Simulation summary

| Compound | Case | Method | Remark | Initial-state O 1s core-level shift (CLS) from the mean O binding energy in the defect-free film [eV] | Initial-state oxygen 1s core-electron binding energy minus that of the same atom without the defect [eV] |
|---|---|---|---|---|---|
| a-InZnO (In:Zn = 5:1) | O atom (bonded to 3 In and 1 Zn; 2.60 Å from the defect) at interstitial H (charge -1; as H on metal; nearest metals In at 1.7 Å, In at 1.8 Å, In at 2.7 Å, Zn at 3.4 Å and Zn at 3.6 Å) | DFT (r2SCAN) | not checked against measurements; a learned potential made the glass; usually not the lowest form at this charge; without the cell's charged background, about 0.2 eV higher per unit of positive charge; with the core hole its sign may differ | 0.39 | -0.15 |
| amorphous phase of In-Ga-Zn-O with 3:1:1 cation stoichiometry | O atom (neighbours Ga at 1.98 Å (which has 4 O), In at 2.05 Å (4 O), In at 2.06 Å (5 O), Zn at 2.11 Å (4 O); 1.87 Å from the defect) at an O vacancy (charge +2; the missing O was bonded to 3 In and 1 Zn; nearest metals Zn at 2.1 Å, In at 2.3 Å, In at 2.4 Å, In at 2.6 Å and Ga at 3.8 Å) | DFT (r2SCAN) | not checked against measurements; a learned potential made the glass; without the cell's charged background, about 0.2 eV higher per unit of positive charge; with the core hole its sign may differ | 1.45 | 1.23 |
| a-InGaO (In:Ga = 1:5) | O atom (bonded to 3 Ga; 3.46 Å from the defect) at interstitial H (charge +1; as a hydroxyl; nearest metals Ga at 2.4 Å, Ga at 2.5 Å, Ga at 2.6 Å, Ga at 3.0 Å and Ga at 3.4 Å) | DFT (r2SCAN) | not checked against measurements; a learned potential made the glass; without the cell's charged background, about 0.2 eV higher per unit of positive charge; with the core hole its sign may differ | 0.21 | 0.03 |
| a-GaZnO (Ga:Zn = 5:1) | O atom (bonded to 3 Ga; 3.74 Å from the defect) at interstitial H (charge -1; as H on metal; nearest metals Ga at 1.7 Å, Zn at 1.7 Å, Ga at 3.0 Å, Ga at 3.1 Å and Ga at 3.2 Å) | DFT (r2SCAN) | not checked against measurements; a learned potential made the glass; usually not the lowest form at this charge; includes a lasting rearrangement of the glass; without the cell's charged background, about 0.2 eV higher per unit of positive charge; with the core hole its sign may differ | -0.26 | -0.03 |
| a-InGaO (In:Ga = 1:2) | O atom (bonded to 1 In and 2 Ga; 3.58 Å from the defect) at interstitial H (charge -1; as a hydroxyl; nearest metals Ga at 2.5 Å, In at 2.6 Å, Ga at 2.8 Å, In at 2.9 Å and Ga at 2.9 Å) | DFT (r2SCAN) | not checked against measurements; a learned potential made the glass; metals trap two of the electrons, and in HSE06 such forms are almost never as stable as charge +1; includes a lasting rearrangement of the glass; without the cell's charged background, about 0.2 eV higher per unit of positive charge; with the core hole its sign may differ | 0.29 | 0.28 |
| a-InGaO (In:Ga = 1:1) | O atom (bonded to 3 In; 3.19 Å from the defect) at an O vacancy with one H 3.2 Å away (charge -1; as H on metal; the missing O was bonded to 1 In and 2 Ga; the metals nearest to the vacant site are In at 1.7 Å, Ga at 1.7 Å, Ga at 2.2 Å, Ga at 2.6 Å and Ga at 3.5 Å) | DFT (r2SCAN) | not checked against measurements; a learned potential made the glass; metals trap two of the electrons, and in HSE06 such forms are almost never as stable as charge +1; includes a lasting rearrangement of the glass; without the cell's charged background, about 0.2 eV higher per unit of positive charge; with the core hole its sign may differ | -0.61 | -0.31 |
| amorphous phase of In-Ga-Zn-O with 2:3:1 cation stoichiometry | O atom (bonded to 1 In and 2 Ga; 3.27 Å from the defect) at an O vacancy (charge 0; the missing O was bonded to 1 In and 2 Ga; nearest metals Ga at 1.5 Å, In at 1.9 Å, Ga at 2.4 Å, Ga at 3.3 Å and Ga at 3.7 Å) | DFT (r2SCAN) | not checked against measurements; a learned potential made the glass; with the core hole its sign may differ | 0.24 | -0.12 |
| amorphous phase of In-Ga-Zn-O with 5:1:6 cation stoichiometry | O atom (bonded to 2 In and 1 Zn; 2.63 Å from the defect) at interstitial H (charge -1; as a hydroxyl; nearest metals Zn at 2.5 Å, Zn at 2.6 Å, Ga at 2.7 Å, In at 2.7 Å and In at 2.8 Å) | DFT (r2SCAN) | not checked against measurements; a learned potential made the glass; it may ionize in a larger cell; metals trap two of the electrons, and in HSE06 such forms are almost never as stable as charge +1; includes a lasting rearrangement of the glass; without the cell's charged background, about 0.2 eV higher per unit of positive charge; with the core hole its sign may differ | 0.00 | 0.16 |
| amorphous phase of In-Ga-Zn-O with 4:1:1 cation stoichiometry | O atom (bonded to 2 In and 2 Ga; 3.54 Å from the defect) at an O vacancy holding one H (charge -1; as H on metal; the missing O was bonded to 4 In; nearest metals In at 1.8 Å, In at 2.1 Å, In at 2.5 Å, In at 2.5 Å and Ga at 3.4 Å) | DFT (r2SCAN) | not checked against measurements; a learned potential made the glass; it may ionize in a larger cell; metals trap two of the electrons, and in HSE06 such forms are almost never as stable as charge +1; without the cell's charged background, about 0.2 eV higher per unit of positive charge; with the core hole its sign may differ | 0.52 | -0.04 |
| a-GaZnO (Ga:Zn = 1:5) | O atom (of a hydroxyl; neighbours Zn at 1.95 Å (which has 4 O), Zn at 2.03 Å (4 O); H at 0.967 Å; 0.97 Å from the defect) at interstitial H (charge -1; as a hydroxyl; nearest metals Zn at 2.5 Å, Zn at 2.5 Å, Zn at 3.3 Å, Zn at 3.4 Å and Zn at 3.6 Å) | DFT (r2SCAN) | not checked against measurements; a learned potential made the glass; it may ionize in a larger cell; metals trap two of the electrons, and in HSE06 such forms are almost never as stable as charge +1; without the cell's charged background, about 0.2 eV higher per unit of positive charge; with the core hole its sign may differ | 0.00 | 0.24 |
| amorphous In-Ga-Zn oxide (In:Ga:Zn = 1:4:1) | O atom (neighbours Zn at 1.88 Å (which has 4 O), Ga at 1.88 Å (4 O), Ga at 1.90 Å (5 O); 2.03 Å from the defect) at an O vacancy (charge +2; the missing O was bonded to 1 In, 2 Ga and 1 Zn; nearest metals Ga at 1.9 Å, Zn at 2.2 Å, In at 2.3 Å, Ga at 2.4 Å and Ga at 3.5 Å) | DFT (r2SCAN) | not checked against measurements; a learned potential made the glass; includes a lasting rearrangement of the glass; without the cell's charged background, about 0.2 eV higher per unit of positive charge; with the core hole its sign may differ | 0.14 | 0.54 |
| amorphous In-Ga-Zn oxide (In:Ga:Zn = 1:1:4) | O atom (bonded to 4 Zn; 2.58 Å from the defect) at an O vacancy with one H 3.4 Å away (charge -1; as H on metal; the missing O was bonded to 1 Ga and 2 Zn; the metals nearest to the vacant site are Zn at 1.6 Å, Zn at 1.7 Å, Zn at 2.1 Å, Zn at 2.2 Å and Zn at 3.3 Å) | DFT (r2SCAN) | not checked against measurements; a learned potential made the glass; it may ionize in a larger cell; metals trap two of the electrons, and in HSE06 such forms are almost never as stable as charge +1; includes a lasting rearrangement of the glass; without the cell's charged background, about 0.2 eV higher per unit of positive charge; with the core hole its sign may differ | -0.11 | -0.12 |
| amorphous In-Ga-Zn oxide (In:Ga:Zn = 3:1:2) | O atom (bonded to 2 In, 1 Ga and 1 Zn; to 1 In, 1 Ga and 1 Zn without the defect; 3.44 Å from the defect) at an O vacancy with one H 2.1 Å away (charge -1; as H on metal; the missing O was bonded to 3 In; the metals nearest to the vacant site are In at 1.8 Å, In at 2.1 Å, In at 2.5 Å, In at 3.7 Å and In at 3.7 Å) | DFT (r2SCAN) | not checked against measurements; a learned potential made the glass; the structure isn't a minimum in HSE06; it may ionize in a larger cell; metals trap two of the electrons, and in HSE06 such forms are almost never as stable as charge +1; without the cell's charged background, about 0.2 eV higher per unit of positive charge; with the core hole its sign may differ | -0.21 | 0.13 |
| a-InGaZnO4 (low density, 4.75 g/cc) | O atom (bonded to 2 Ga and 1 Zn; to 1 Ga and 2 Zn without the defect; 2.46 Å from the defect) at an O vacancy holding one H (charge +1; as H on metal; the missing O was bonded to 2 In and 1 Ga; nearest metals Ga at 1.7 Å, In at 2.2 Å, In at 2.3 Å, Ga at 3.0 Å and Zn at 3.1 Å) | DFT (r2SCAN) | not checked against measurements; a learned potential made the glass; without the cell's charged background, about 0.2 eV higher per unit of positive charge; with the core hole its sign may differ | -0.57 | 0.27 |
| amorphous In-Ga-Zn oxide (In:Ga:Zn = 5:1:3) | O atom (neighbours In at 2.08 Å (which has 5 O), In at 2.09 Å (5 O), Zn at 2.13 Å (3 O), In at 2.45 Å (6 O); 3.12 Å from the defect) at an O vacancy holding two H (charge 0; as two H on metals; the missing O was bonded to 2 In and 2 Zn; nearest metals In at 2.1 Å, Zn at 2.3 Å, In at 2.4 Å, Zn at 2.6 Å and Zn at 3.7 Å) | DFT (r2SCAN) | not checked against measurements; a learned potential made the glass; with the core hole its sign may differ | 0.32 | 0.55 |
| a-InGaO (In:Ga = 2:1) | O atom (bonded to 2 In and 1 Ga; to 3 In and 1 Ga without the defect; 3.46 Å from the defect) at an O vacancy holding one H (charge -1; as H on metal; the missing O was bonded to 2 In and 1 Ga; nearest metals Ga at 1.5 Å, In at 2.0 Å, In at 2.6 Å, In at 3.2 Å and Ga at 3.2 Å) | DFT (r2SCAN) | not checked against measurements; a learned potential made the glass; it may ionize in a larger cell; metals trap two of the electrons, and in HSE06 such forms are almost never as stable as charge +1; without the cell's charged background, about 0.2 eV higher per unit of positive charge; with the core hole its sign may differ | 0.11 | -0.19 |
| a-InZnO (In:Zn = 2:1) | O atom (bonded to 2 In and 1 Zn; 3.54 Å from the defect) at interstitial H (charge -1; as a hydroxyl; nearest metals Zn at 2.4 Å, In at 2.8 Å, In at 2.9 Å, In at 3.0 Å and In at 3.1 Å) | DFT (r2SCAN) | not checked against measurements; a learned potential made the glass; metals trap two of the electrons, and in HSE06 such forms are almost never as stable as charge +1; without the cell's charged background, about 0.2 eV higher per unit of positive charge; with the core hole its sign may differ | -0.65 | 0.32 |
| amorphous In-Ga-Zn oxide (In:Ga:Zn = 3:2:1) | O atom (bonded to 3 In and 1 Ga; 3.56 Å from the defect) at interstitial H (charge +1; as a hydroxyl; nearest metals In at 2.6 Å, In at 2.7 Å, In at 2.7 Å, Ga at 2.8 Å and In at 3.0 Å) | DFT (r2SCAN) | not checked against measurements; a learned potential made the glass; without the cell's charged background, about 0.2 eV higher per unit of positive charge; with the core hole its sign may differ | 0.30 | 0.05 |
| a-GaZnO (Ga:Zn = 1:2) | O atom (bonded to 1 Ga and 2 Zn; 3.22 Å from the defect) at interstitial H (charge -1; as a hydroxyl; nearest metals Ga at 2.4 Å, Ga at 2.5 Å, Zn at 2.8 Å, Ga at 2.8 Å and Zn at 3.3 Å) | DFT (r2SCAN) | not checked against measurements; a learned potential made the glass; it may ionize in a larger cell; metals trap two of the electrons, and in HSE06 such forms are almost never as stable as charge +1; includes a lasting rearrangement of the glass; without the cell's charged background, about 0.2 eV higher per unit of positive charge; with the core hole its sign may differ | -0.05 | -0.31 |
| amorphous In-Ga-Zn oxide (In:Ga:Zn = 2:1:3) | O atom (bonded to 1 In, 1 Ga and 1 Zn; to 1 In, 1 Ga and 2 Zn without the defect; 3.71 Å from the defect) at an O vacancy (charge 0; the missing O was bonded to 1 In, 1 Ga and 2 Zn; nearest metals Zn at 1.6 Å, Zn at 1.6 Å, In at 2.0 Å, Ga at 2.3 Å and Zn at 3.3 Å) | DFT (r2SCAN) | not checked against measurements; a learned potential made the glass; with the core hole its sign may differ | -0.48 | -0.29 |
| a-GaZnO (Ga:Zn = 1:1) | O atom (bonded to 1 Ga and 2 Zn; 3.33 Å from the defect) at an O vacancy (charge 0; the missing O was bonded to 3 Ga; nearest metals Ga at 1.5 Å, Ga at 1.9 Å, Ga at 2.1 Å, Zn at 3.2 Å and Zn at 3.6 Å) | DFT (r2SCAN) | not checked against measurements; a learned potential made the glass; includes a lasting rearrangement of the glass; with the core hole its sign may differ | -0.45 | -0.07 |
| a-InZnO (In:Zn = 1:5) | O atom (of a hydroxyl; neighbours Zn at 2.04 Å (which has 4 O), Zn at 2.13 Å (4 O), Zn at 2.17 Å (5 O); H at 0.975 Å; 0.97 Å from the defect) at interstitial H (charge +1; as a hydroxyl; nearest metals Zn at 2.4 Å, Zn at 2.4 Å, Zn at 2.5 Å, Zn at 2.8 Å and Zn at 2.8 Å) | DFT (r2SCAN) | not checked against measurements; a learned potential made the glass; without the cell's charged background, about 0.2 eV higher per unit of positive charge; with the core hole its sign may differ | 0.90 | 1.58 |
| non-crystalline Ga2O3 | O atom (neighbours Ga at 1.87 Å (which has 4 O), Ga at 1.93 Å (6 O), Ga at 1.94 Å (3 O); 2.72 Å from the defect) at an O vacancy with one H 3.0 Å away (charge -1; as H on metal; the missing O was bonded to 3 Ga; the metals nearest to the vacant site are Ga at 1.5 Å, Ga at 1.8 Å, Ga at 2.3 Å, Ga at 3.2 Å and Ga at 3.5 Å) | DFT (r2SCAN) | not checked against measurements; a learned potential made the glass; metals trap two of the electrons; without the cell's charged background, about 0.2 eV higher per unit of positive charge; with the core hole its sign may differ | -0.04 | -0.59 |
| amorphous phase of In-Ga-Zn-O with 10:1:1 cation stoichiometry | O atom (bonded to 4 In; 2.90 Å from the defect) at two interstitial H from a split H2 (charge 0; as one H on metal and a hydroxyl; the metals nearest to either H are In at 1.9 Å, In at 2.0 Å, In at 2.5 Å, In at 2.6 Å and In at 2.7 Å) | DFT (r2SCAN) | not checked against measurements; a learned potential made the glass; with the core hole its sign may differ | 0.40 | 0.08 |
| amorphous In-Zn oxide (In:Zn = 1:2) | O atom (bonded to 1 In and 3 Zn; 3.10 Å from the defect) at an O vacancy (charge 0; the missing O was bonded to 1 In and 3 Zn; nearest metals Zn at 1.7 Å, Zn at 1.8 Å, In at 2.2 Å, Zn at 2.7 Å and In at 3.0 Å) | DFT (r2SCAN) | not checked against measurements; a learned potential made the glass; it may ionize in a larger cell; includes a lasting rearrangement of the glass; with the core hole its sign may differ | 0.25 | -0.14 |
| a-InZnO (In:Zn = 1:3) | O atom (bonded to 2 In and 2 Zn; 3.32 Å from the defect) at an O vacancy (charge +2; the missing O was bonded to 1 In and 3 Zn; nearest metals Zn at 2.1 Å, Zn at 2.1 Å, In at 2.5 Å, Zn at 2.8 Å and In at 3.3 Å) | DFT (r2SCAN) | not checked against measurements; a learned potential made the glass; without the cell's charged background, about 0.2 eV higher per unit of positive charge; with the core hole its sign may differ | 0.00 | -0.01 |
| amorphous phase of In-Ga-Zn-O with 1:1:2 cation stoichiometry | O atom (bonded to 1 Ga and 3 Zn; 2.99 Å from the defect) at an O vacancy holding two H (charge +2; as one H on metal and a hydroxyl; the missing O was bonded to 2 In and 2 Zn; nearest metals Zn at 1.9 Å, In at 2.2 Å, In at 2.5 Å, Zn at 2.6 Å and Ga at 3.3 Å) | DFT (r2SCAN) | not checked against measurements; a learned potential made the glass; without the cell's charged background, about 0.2 eV higher per unit of positive charge; with the core hole its sign may differ | 0.58 | 0.04 |
| amorphous phase of In-Ga-Zn-O with 1:2:1 cation stoichiometry | O atom (neighbours Ga at 1.81 Å (which has 4 O), Zn at 2.08 Å (5 O), In at 2.14 Å (5 O); 2.91 Å from the defect) at interstitial H (charge -1; as H on metal; nearest metals Ga at 1.6 Å, Zn at 2.6 Å, Ga at 2.8 Å, Zn at 2.9 Å and In at 3.0 Å) | DFT (r2SCAN) | not checked against measurements; a learned potential made the glass; usually not the lowest form at this charge; includes a lasting rearrangement of the glass; without the cell's charged background, about 0.2 eV higher per unit of positive charge; with the core hole its sign may differ | -0.11 | -0.33 |
| amorphous phase of In-Ga-Zn-O with 2:1:2 cation stoichiometry | O atom (bonded to 2 In, 1 Ga and 1 Zn; 3.07 Å from the defect) at interstitial H (charge -1; as a hydroxyl; nearest metals In at 2.7 Å, Zn at 2.7 Å, Zn at 2.7 Å, Ga at 2.9 Å and Zn at 3.0 Å) | DFT (r2SCAN) | not checked against measurements; a learned potential made the glass; metals trap two of the electrons, and in HSE06 such forms are almost never as stable as charge +1; includes a lasting rearrangement of the glass; without the cell's charged background, about 0.2 eV higher per unit of positive charge; with the core hole its sign may differ | -0.04 | 0.15 |
| a-InGaO (In:Ga = 3:1) | O atom (bonded to 3 Ga; to 4 Ga without the defect; 3.56 Å from the defect) at interstitial H (charge +1; as a hydroxyl; nearest metals Ga at 2.4 Å, In at 2.6 Å, In at 2.7 Å, In at 2.8 Å and In at 3.1 Å) | DFT (r2SCAN) | not checked against measurements; a learned potential made the glass; without the cell's charged background, about 0.2 eV higher per unit of positive charge; with the core hole its sign may differ | 0.40 | 0.21 |